First-principles data

Task: estimate the r2SCAN result for Ca3Ag5Ga6 (Immm).
Answer: reflectivity (450 nm) 63 %, reflectivity (550 nm) 65 %, reflectivity (633 nm) 68 % and reflectivity (650 nm) 69 %

Q: What does r²SCAN+rVV10 give for FeRuSb6 (C2/m)?
A: The number of 5p electrons per antimony atom in filled states is 3.3 and the occupied Sb 5p band center relative to the Fermi level is -2.82 eV.

Q: What does HSE06 give for AgMnF6 (I4/mmm)?
A: The highest Mn on-site moment magnitude within atom-centered spheres is 2.57 μ_B and the highest Ag on-site moment magnitude within atom-centered spheres is 0.68 μ_B.

Q: What does r2SCAN give for Sc6PN2S3 (C2/m)?
A: The interband ε_2 averaged over 800–2500 nm is 15.

Q: What does r²SCAN+rVV10 give for PmCl3 (P63/mmc)?
A: The ab-plane hole mass is 1.2 m0 and the hole effective mass along the c axis is 5.6 m0.

Q: What does r²SCAN+rVV10 give for C7H7IN2O3 (P-1)?
A: The average electron effective mass is 3.50 m0.

Q: What does r²SCAN+U+rVV10 give for NiC4O4·6H2O (P2_1/c)?
A: The net magnetic moment μ is 0.07 μ_B/atom.

Q: What does r²SCAN+U give for Mn3(AsO4)2 (P2_1/c)?
A: The number of 2p electrons per oxygen atom in filled states is 5.1 and the centre of gravity of the occupied O 2p states with respect to the top of the valence band is -4.01 eV.